Calculated properties

Within RPBE//rev-vdW-DF2, the reaction Ru(cyclo[C(CH2CH3)CCHCHCH])(EtCp)* → Ru(EtCp)* + cyclo[C(CH2CH3)CCHCHCH]* on Ru(10-15) (remark: the barrier may be too low, as DFT didn't follow the whole path) is found to have an Ea from the adsorbed reactant of 1.05 eV.
Mo(CO)(NO)* → Mo(NO)* + CO* on Mo(110) was studied in RPBE//rev-vdW-DF2, where its Ea from the adsorbed reactant equals 1.14 eV.